1. non-crystalline InGaZnO₄, Zn atom (bonded to 4 O; 2.99 Å from the defect) at an O vacancy (charge 0; the missing O was bonded to 1 In, 1 Ga and 1 Zn; nearest metals In at 1.4 Å, Ga at 1.6 Å, Zn at 2.3 Å, Zn at 2.8 Å and Zn at 3.0 Å): DFT-r2SCAN (remark: such values missed their lab check; a learned potential made the glass) quadrupole coupling C_Q of ⁶⁷Zn 30.0 MHz, field-gradient asymmetry η 0.73